Calculated properties

rev-vdW-DF2 predicts that the band of the Si-O stretch of OH bonded to Si (the higher in wavenumber of 2 such; one mode per cell) at the reacting site before the step Hf-O-H* + SiMe3(NMe2) → Hf-O-SiMe3* + HNMe2 (earlier: HfCl4 binds at O-H and loses Cl as HCl, then H2O replaces the grafted group's Cl with OH, releasing HCl (three times)) on α-cristobalite SiO<sub>2</sub>(101) with a single-silanol density of 4.9 nm⁻² (1.6 nm² cell) (remark: such values missed their lab check in r2SCAN+rVV10) has a harmonic frequency ω of 926 cm-1.